Computed values

- wurtzite GaN (P63mc), Si on Ga's site next to a vacancy of Ga, net spin 2 μB at charge 0 and 1 μB at charge -1: r²SCAN (remark: the spin is unsure; such values missed their lab check) relaxation energy (charge 0, from the geometry of charge -1) 0.36 eV, Huang Rhys factor (charge 0, from the geometry of charge -1) 8.3, effective phonon energy (charge 0, along the 0/-1 configuration coordinate) 32 meV, relaxation energy (charge -1, from the geometry of charge 0) 0.35 eV, Huang Rhys factor (charge -1, from the geometry of charge 0) 7.3, effective phonon energy (charge -1, along the 0/-1 configuration coordinate) 36 meV
- In-Ga-Zn oxide (amorphous, 1:3:2 metal atomic ratio), O atom (bonded to 1 Ga and 2 Zn; 3.11 Å from the defect) at an O vacancy (charge +2; the missing O was bonded to 3 Ga; nearest metals Ga at 1.9 Å, Ga at 2.1 Å, Ga at 2.4 Å, Ga at 3.3 Å and Ga at 3.3 Å): HSE06 on r2SCAN geometries (remark: such values missed their lab check; a learned potential made the glass; includes a lasting rearrangement of the glass) quadrupole coupling C_Q of ¹⁷O 4.45 MHz
- 4H-SiC (P63mc), interstitial C next to interstitial O, 4H polytype, charge -2, C1 symmetry, local vibrational mode: the 3rd highest of 4 found about its light atoms, mainly a stretch of C-O: r²SCAN (remark: may lie within the host's longitudinal optical band) harmonic wavenumber 1006 cm-1, harmonic wavenumber (¹³C in place of ¹²C at the defect's C) 996 cm-1, harmonic wavenumber (¹⁸O in place of ¹⁶O at the defect's O) 987 cm-1
- amorphous Ga2O3, O atom (bonded to 3 Ga; 2.33 Å from the defect) at an O vacancy holding two H (charge 0; as two H on metals; the missing O was bonded to 3 Ga; nearest metals Ga at 1.9 Å, Ga at 2.2 Å, Ga at 2.6 Å, Ga at 2.7 Å and Ga at 2.9 Å): HSE06 on r2SCAN geometries (remark: such values missed their lab check; a learned potential made the glass) quadrupole coupling C_Q of ¹⁷O 5.22 MHz
- Zn_Hf near the a-HfO2/a-InGaZn4O7 interface, 7-coordinated site (all O) in amorphous HfO2, 1.0 Å away from interface 2: HISS (remark: one site in one model; includes a wider rearrangement of the stack; involves a charge at which the stack's own anions bond to each other; not converged with the cell's size; the same calculation in HSE06 missed its lab check) effective correlation energy U (charge +1) -0.42 eV
- reaction Ti(N(CH3)2)2Cl2* → Ti(CH3NCH2)(N(CH3)2)Cl2* + H* on Si-terminated C54-TiSi2(111) precovered with 7.3 CH3 per nm², supercell area of 1.36 nm²: rev-vdW-DF2 (remark: this method missed its lab check on clean surfaces' barriers; the layer has a lower arrangement that the search missed; the surface itself rearranges; counts from the reactant's rearranged layer; may include a further rebuilding of the surface; it binds differently on the clean surface) energy of the transition state less that on the clean surface, both relative to the gas 1.61 eV
- tetragonal P4mm PbTiO3 (001) grown on a SrO-terminated SrRuO3(001) bottom electrode and capped with a Pt(001) top electrode, in short circuit, 17 cation planes terminated by TiO2, cubic perovskite SrRuO3 and fcc Pt electrodes strained to the film, abrupt, single domain, P pointing away from the top electrode after spontaneous back-switching from the opposite direction: TASK on r2SCAN+rVV10 geometries (remark: not checked against measurements; carriers spilled into the film in r2SCAN+rVV10, so barriers and fields reflect a pinned band edge, not the interface) out-of-plane electric field in the film (negative if it opposes the polarization) -3.9 MV/cm
- hydroxylated α-cristobalite SiO2(101) (single silanols, 4.9 OH/nm²), band of the O-H stretch of OH bonded to Si (one mode per cell) at the reacting site before the step O-SiMe3* + ZrCl4 → O-ZrCl3* + SiMe3Cl (earlier: SiMe3(NMe2) binds at O-H and loses NMe2 as HNMe2), 1.6 nm² surface cell: PBEsol (remark: such values missed their lab check in r2SCAN+rVV10) harmonic wavenumber 3651 cm-1
- m-hafnium dioxide, complex formed by C incorporated on the O sublattice and Si incorporated on the Hf sublattice, charge -1, spin 1/2, on the O site with 4 Hf at a mean 2.20 Å, about C1 symmetry, nucleus: Hf with 6 O at 2.05 to 2.30 Å and 1 C at 2.51 Å, 2.51 Å from the atom with the most spin: DD-PBE0 on HSE06 geometries (remark: this charge is never the stable one) net spin on the atom (in its Voronoi cell) 0.019 electrons
- gaseous BMe(NEtMe), name: (ethylmethylamido)(methyl)boron: binary-encounter-Bethe (BEB) theory on Hartree-Fock orbitals with an ωB97M-V threshold (remark: this method missed its lab check) peak total electron-impact ionization cross section 15.2 Å²
- oxygen vacancy with incorporated hydrogen near the interface between amorphous HfO2 and the amorphous SiO2 beneath it, 5.5 angstroms inside the HfO2 (amorphous) from interface 1: r²SCAN (remark: one site in one model; a lower structure may be missing; the passivant doesn't stay bonded at the defect; not checked against measurements) binding energy (positive if bound) relative to a free H atom (charge +2 before and after) 1.86 eV, binding energy (positive if bound) relative to a free H atom (Fermi level at the VBM of amorphous HfO2) 5.05 eV
- a-InGaZnO4 (low density, 5.24 g/cc), O atom (of a hydroxyl; neighbours Zn at 2.11 Å (which has 4 O), In at 2.28 Å (6 O), In at 2.37 Å (6 O); H at 0.975 Å; 0.97 Å from the defect) at interstitial H (charge +1; as a hydroxyl; nearest metals Zn at 2.5 Å, Zn at 2.5 Å, In at 2.8 Å, In at 2.8 Å and Ga at 2.9 Å): LAK with a full core hole on r2SCAN geometries (remark: such values missed their lab check; a learned potential made the glass; includes a lasting rearrangement of the glass) shift of the onset of the O K-edge absorption (relative to the same atom without the defect) 1.85 eV, shift of the centroid of the O K-edge absorption (relative to the same atom without the defect) 0.89 eV
- CuAl2 (I4/mcm), Y migration by the vacancy mechanism, on Al's site, paired with a vacancy of Al: PBEsol on r2SCAN geometries (remark: not checked against measurements) solute-vacancy binding energy (positive if they attract) 1.58 eV
- the reaction Rh(hfac)(CO)2* → Rh(CF3C(O)CC(CF3)O)(CO)2* + H* on Rh(211) precovered with 4.5 Si per nm², 1.78 nm² cell, hfac: hexafluoroacetylacetonate: RPBE//rev-vdW-DF2 activation barrier from the adsorbed reactant 0.97 eV, energy of the transition state relative to the gas-phase reactant 0.56 eV
- oxygen vacancy with incorporated hydrogen near the interface between amorphous ZrO2 and the amorphous Al2O3 beneath it, 5.2 angstroms inside the Al2O3 (amorphous) from interface 1: HSE06 (remark: one site in one model) net spin moment (charge state +1) 0.00 μB, length of the H atom's shortest bond, to Al (charge state +1) 1.632 Å, intrinsic atomic orbital (IAO) charge of the H atom (charge state +1) -0.22 e
- Si(100)-(2×1) with every dimer capped by one OH and one H, the OH groups aligned on one side of the row, Nb atom (bonded to 5 Cl, and to O of the surface) of intact adsorbed NbCl5, at a coverage of 0.85/nm²: r2SCAN ΔSCF on r2SCAN+rVV10 geometries (remark: not checked against measurements; the surface is metastable, as it has a lower form; less sure for a transition metal in a compound) initial-state part of the Nb 3d5/2 shift (relative to Nb bonded to 5 Cl in gaseous NbCl5) -0.62 eV
- amorphous ternary oxide containing indium and zinc in a mole ratio of 2 to 1, O atom (bonded to 2 In and 2 Zn; 3.50 Å from the defect) at an O vacancy (charge +2; the missing O was bonded to 2 In and 1 Zn; nearest metals In at 2.4 Å, Zn at 2.6 Å, In at 2.8 Å, In at 3.0 Å and In at 3.1 Å): r²SCAN (remark: not checked against measurements; a learned potential made the glass; without the cell's charged background, about 0.2 eV higher per unit of positive charge; with the core hole its sign may differ) initial-state O 1s binding-energy shift (relative to its element's mean in the defect-free film) -0.15 eV, initial-state O 1s binding-energy shift (relative to the same atom without the defect) 0.21 eV
- bilayer of SnSSe (Se-Sn-S from the bottom) on SnSSe (S-Sn-Se from the bottom) in AbC CbA stacking, site letters run upward through the stack, cations lowercase and anions uppercase: rev-vdW-DF2 (remark: not checked against measurements; sensitive to the choice of valence shells) energy relative to AbC AcB stacking 92.24 meV per unit cell, interlayer spacing between the facing atomic planes 3.811 Å
- bilayer of SnSSe (Se-Sn-S from the bottom) on GaSe sliding from AbbA BaC to AbbA CbA stacking, stacking listed bottom to top, anions in uppercase, layers strained to a common in-plane lattice constant: optB86b-vdW (remark: not checked against measurements; sensitive to the choice of valence shells) interlayer binding energy (in AbbA CbA stacking) 19.67 meV/Å², sliding barrier (out of AbbA CbA stacking) 17.93 meV per unit cell, sliding barrier per area (out of AbbA CbA stacking) 1.462 meV/Å², sliding barrier (out of AbbA BaC stacking) 14.07 meV per unit cell, peak interlayer shear stress (out of AbbA CbA stacking) 329 MPa
- monoclinic HfO2(001) slab confined between the (001) faces of two Ti3AlC electrodes, C atom (bonded to 5 Ti at 2.00 to 2.17 Å; 2.1 Å from the defect's centre; 2.0 Å into the electrode from the electrode's outer plane) at a Ti vacancy (4.1 Å into the electrode from the electrode's outer plane) in a stack: LAK ΔSCF on r2SCAN geometries (remark: atoms' shifts narrowly missed their lab check; one small model of the interface; the stack's own moments are left out) core-level C 1s binding-energy shift (relative to the same atom without the defect) -0.46 eV
- twofold-coordinated O with a dangling bond (bonded to two Al) near the a-Al2O3/monolayer-MoS2 interface, 1.7 Å into the amorphous Al2O3 from interface 1, total charge 0, reaction: O-H + H′2 → O-H′ + HH′: HSE06+D3(BJ) (remark: one path at one site in one model; an end point may not be fully relaxed; the path dips below its start; not checked against measurements) energy of the initial state relative to the neutral passivated site alone and H2 in the gas 0.11 eV
- clean (100)-oriented MgO surface, C atom (bonded to 3 H and C; one of 2 alike) of intact adsorbed AlMe2(OiPr), at a coverage of 0.71/nm²: PBEsol ΔSCF on r2SCAN+rVV10 geometries (remark: its lab check passed, but had no case like this) core-level C 1s binding energy (from the vacuum level of the adsorbate-free surface, calibrated to one measured line) 289.30 eV
- B-N bond hydrolysis (aq) of the BN cluster model B(NH2)2-NHB(NH2)2, extra explicit H2O: 3, medium: pure water, mechanism: associative: ωB97M-V/SMD//B3LYP-D4 (remark: this method missed its lab check) Gibbs energy of the product complex relative to the separated reactants (25 °C) -12.0 kJ/mol
- amorphous In-Ga-Zn oxide (In:Ga:Zn = 1:4:1), O atom (bonded to 1 In, 1 Ga and 1 Zn; 3.07 Å from the defect) at an O vacancy holding one H (charge +1; as H on metal; the missing O was bonded to 1 In, 1 Ga and 1 Zn; nearest metals Ga at 1.9 Å, In at 2.1 Å, Zn at 2.2 Å, Ga at 3.5 Å and Zn at 3.6 Å): HSE06 on r2SCAN geometries (remark: such values missed their lab check; a learned potential made the glass) quadrupole coupling C_Q of ¹⁷O 6.13 MHz
- HfZrO4 (Pc), F on O's site next to Ti on Hf's site, polar orthorhombic phase, Hf and Zr in alternate (001) planes, charge -1, spin 1, on the O site with 2 Hf and 1 Zr at a mean 2.11 Å, about C1 symmetry, nucleus: O with 1 Hf at 2.10 Å, 2 Zr at 2.13 to 2.18 Å and 1 Ti at 2.20 Å, 2.2 Å from the atom with the most spin: r2SCAN on HSE06 geometries (remark: the sign means little, as η is near 1) quadrupole coupling eQVzz/h of ¹⁷O 0.76 MHz
- TiSi2O6 in the amorphous state, one CO2 molecule, at one cell's bottleneck, in a ring of 3 Ti, 3 Si and 6 O atoms, centred 2.28 Å from the nearest atom of the undisturbed glass, closest contact O to O 2.58 Å: rev-vdW-DF2 on r2SCAN+rVV10 geometries (remark: not checked against measurements; a learned potential made the glass; for the intact gas, which may also react with the glass) barrier to permeation (highest point of the easiest path through the glass, relative to the free gas) 1.00 eV, barrier to diffusion (highest point of the easiest path through the glass, relative to the lowest site) 1.45 eV
- diamond-cubic germanium, complex formed by a substitutional Si impurity and an interstitial F atom, most stable geometry for each charge state: r²SCAN relaxation volume (charge -1, Fermi level at the valence band top) 4.2 Å³, relaxation volume (charge -1, Fermi level at the conduction band bottom) -3.3 Å³, slope of the formation energy with tensile biaxial strain in the (001) plane (charge -1, Fermi level at the valence band top) -24 meV/%, slope of the formation energy with tensile strain under uniaxial stress along [110] (charge -1, Fermi level at the valence band top, minimum over orientations) -23 meV/%, slope of the formation energy with tensile strain under uniaxial stress along [110] (charge -1, Fermi level at the valence band top, maximum over orientations) -1 meV/%
- cubic Y2O3 (Ia-3), Zr on Y's site next to a vacancy of Y, charge -1, spin 1/2, on the Y site with 6 O at a mean 2.28 Å and the Y site with 6 O at a mean 2.28 Å, about C1 symmetry, nucleus: O with 4 Y at 2.26 to 2.32 Å, 2.79 Å from the atom with the most spin: DD-PBE0 on HSE06 geometries (remark: this charge is never the stable one) isotropic ¹⁷O hyperfine coupling a -6.16 MHz, axial ¹⁷O hyperfine coupling b (A∥ = a + 2b) -6.79 MHz, quadrupole coupling eQVzz/h of ¹⁷O -1.22 MHz, net spin on the atom (in its Voronoi cell) 0.037 electrons
- bare (0001) surface of β-Si3N4 in a reconstructed form, one impact of a neutral 25 eV Ne atom, incidence along the surface normal, lateral distance 1.78 Å to the N atom 0.8 Å below the top and 0.46 Å to the Si atom 1.9 Å below the top, slab temperature 0 K: r2SCAN molecular dynamics (remark: one trajectory, not a mean) kinetic energy of the atoms that stay (at the run's end, after 171 fs) 5.98 eV, gain in potential energy (at the run's end, after 171 fs) 5.37 eV, energy carried off by the damping that stands for the surrounding solid (at the run's end, after 171 fs) 8.08 eV
- Al–Cl bond cleavage in adsorbed Al(N(CH3)2)Cl to give adsorbed Al(N(CH3)2) and Cl on Al/Ru-terminated RuAl(110): harmonic transition-state theory on r2SCAN+rVV10//rev-vdW-DF2 (remark: the same calculation in rev-vdW-DF2 missed its lab check on barriers; the slab's lower magnetic state isn't used) log10 of the forward rate constant in s⁻¹ (200 °C) 8.8, log10 of the forward rate constant in s⁻¹ (300 °C) 9.3, log10 of the forward rate constant in s⁻¹ (400 °C) 9.8, log10 of the backward rate constant in s⁻¹ (300 °C, per site at unit coverages) 10.6
- bare θ-TaN(0001), ending in Ta, surface Ta atom (bonded to H and 3 N; level with the adsorbate-free surface's top heavy atom; one of 3 alike) beside reacted iPrOH (split into C3H7O (on Ta) and H (on Ta)), at a coverage of 1.12/nm²: r2SCAN on r2SCAN+rVV10 geometries (remark: the surface is metastable, as it has a lower form; other products may be lower) Bader charge of Ta (ground state) 0.98 e, Bader charge of Ta (with the core hole, counting its charge) 0.32 e
- gas-phase dissociative ionization e⁻ + Pd(OH)(hfac) → Pd(OH)⁺ + hfac + 2 e⁻, hfac: hexafluoroacetylacetonato: ωB97M-V//ωB97X-D3(BJ) (remark: not checked against measurements) thermochemical threshold energy at 0 K 11.79 eV